DFT results

compound  space group  case  theory  remark  result
VMo4Ir5  P4/mmm  (101) surface, 10.8 Å film  r2SCAN  -  density of states within about 0.2 eV of the Fermi level 0.845 states/eV per atom
Al6FeGe2  P-62m  (10-10)-oriented surface, slab thickness = 17.5 Å  HSE12  -  density of states within about 0.2 eV of the Fermi level 0.170 states/eV per atom
Mo4Nb5  P-3m1  -  LDA  -  density of states within about 0.2 eV of the Fermi level 0.628 states/eV per atom
Pd3AgCu2  P-3m1  -  HSE06  -  density of states within about 0.2 eV of the Fermi level 0.318 states/eV per atom
AgAl3Ni2  P3m1  (11-20)-oriented surface, slab thickness = 4.2 Å  LDA  doubtful  density of states within about 0.2 eV of the Fermi level 0.868 states/eV per atom
Ag2Cu5  R-3m  (10-11)-oriented surface, slab thickness = 11.5 Å  vdW-DF-cx  -  density of states within about 0.2 eV of the Fermi level 0.299 states/eV per atom
CSc3  R-3m  (11-20)-oriented surface, slab thickness = 9.8 Å  r2SCAN+rVV10  -  density of states within about 0.2 eV of the Fermi level 1.040 states/eV per atom
BTeZr2  P6_3/mmc  (11-20)-oriented surface, slab thickness = 7.2 Å  HSE06  -  density of states within about 0.2 eV of the Fermi level 0.393 states/eV per atom
La2Mg3Zn3  R3m  (11-20)-oriented surface, slab thickness = 12.5 Å  r2SCAN+SOC  -  density of states within about 0.2 eV of the Fermi level 0.580 states/eV per atom
Ca2MgPd2  Immm  -  WC  -  density of states within about 0.2 eV of the Fermi level 0.424 states/eV per atom
Ge2LaPdZn  I-4m2  (100)-oriented surface, slab thickness = 8.4 Å  r2SCAN+SOC  -  density of states within about 0.2 eV of the Fermi level 0.443 states/eV per atom
IrMg2Si2  P4/mbm  (100)-oriented surface, slab thickness = 15.5 Å  HSE06  -  density of states within about 0.2 eV of the Fermi level 0.292 states/eV per atom
Bi3S4  R-3m  atomically thin sheet, 2-layer-thick film  HSEsol  -  density of states within about 0.2 eV of the Fermi level 0.283 states/eV per atom
CuNiTe  F-43m  (110)-oriented surface, slab thickness = 4.1 Å  PBEsol  -  density of states within about 0.2 eV of the Fermi level 1.135 states/eV per atom
LaPdSi  P6_3/mmc  (11-20)-oriented surface, slab thickness = 4.2 Å  HSE06  -  density of states within about 0.2 eV of the Fermi level 0.736 states/eV per atom
ScZr8  -  (001) slab, roughly 9 Å in thickness, outermost Sc sites occupied by Hf  optPBE-vdW  -  density of states within about 0.2 eV of the Fermi level 1.997 states/eV per atom
CoGeHf  Pnma  (100)-oriented surface, slab thickness = 16.0 Å  TM  -  density of states within about 0.2 eV of the Fermi level 0.712 states/eV per atom
SrPdCuGe2  I-4m2  (100) surface, 8.6 Å film  r2SCAN+SOC  -  density of states within about 0.2 eV of the Fermi level 0.577 states/eV per atom
TiRu2Ge  Fm-3m  (110) surface, 4.3 Å film  r2SCAN+SOC  -  density of states within about 0.2 eV of the Fermi level 0.637 states/eV per atom
Ni5Si  Cmmm  (010) surface, 20.4 Å film  PBEsol  -  density of states within about 0.2 eV of the Fermi level 1.180 states/eV per atom; spin polarisation near the Fermi level -22.76 %; largest spin moment on one atom 0.238 μB
Hf2IrPd  C2/m  (001)-oriented surface, slab thickness = 19.9 Å  PBEsol  -  density of states within about 0.2 eV of the Fermi level 0.678 states/eV per atom
AlCu  -  (010) slab, slab thickness of about 8 Å, indexed in the ordered cell, Al atoms nearest the surface replaced with In  HISS  -  density of states within about 0.2 eV of the Fermi level 0.307 states/eV per atom
Al3CuTi2  P6_3/mmc  (10-10)-oriented surface, slab thickness = 13.3 Å  LDA  -  density of states within about 0.2 eV of the Fermi level 1.070 states/eV per atom; largest spin moment on one atom 0.000 μB
Ir3CuZn4  I4/mmm  -  rev-vdW-DF2  -  density of states within about 0.2 eV of the Fermi level 0.390 states/eV per atom
Au2IrMg3  P4/mmm  (110)-oriented surface, slab thickness = 4.4 Å  r2SCAN+SOC  -  density of states within about 0.2 eV of the Fermi level 0.533 states/eV per atom
Co2PtSi2  -  (100) slab, slab thickness of about 13 Å, indexed in the ordered cell, Co atoms nearest the surface replaced with Ni  r2SCAN  -  density of states within about 0.2 eV of the Fermi level 0.616 states/eV per atom
Y3Ru2Zn  P4/mmm  (101) surface, 12.9 Å film  PBEsol  -  density of states within about 0.2 eV of the Fermi level 0.646 states/eV per atom
CaIn2Pd4  -  (100) slab, with a thickness of about 8 Å, orientation given in the ordered crystal's own axes  EV93  doubtful  density of states within about 0.2 eV of the Fermi level 0.471 states/eV per atom
PPdSr  P-6m2  (11-20)-oriented surface, slab thickness = 10.2 Å  PBEsol  -  density of states within about 0.2 eV of the Fermi level 0.564 states/eV per atom
CaLa3Pt2  Pmc2_1  (110)-oriented surface, slab thickness = 13.0 Å  PBEsol  -  density of states within about 0.2 eV of the Fermi level 1.015 states/eV per atom
LaCuIn3  I4mm  (100) surface, 4.5 Å film  GAM  doubtful  density of states within about 0.2 eV of the Fermi level 0.869 states/eV per atom
MoRh3Zn2  P4/mmm  (101) surface, 5.4 Å film  r2SCAN  -  density of states within about 0.2 eV of the Fermi level 0.604 states/eV per atom